Calculated properties

| compound | space group | system | functional | result |
|---|---|---|---|---|
| W3Al4 intermetallic | I4/mmm, no. 139 | - | HSE06 | formation energy per atom -0.03 eV atom⁻¹ |
| CaYIr2Rh2 | Imm2 | - | r²SCAN+SOC | formation energy per atom -0.69 eV atom⁻¹ |
| Zr2InAl intermetallic | P4/mmm, no. 123 | (100) in-plane biaxial strain of +0.5% | PET-MAD-S 1.6 (machine-learned potential) | average volume per atom 20.7 Å^3/atom |
| Al2Ga2P3As | P3m1, no. 156 | - | HISS+SOC | calculated smallest direct gap 2.518 eV |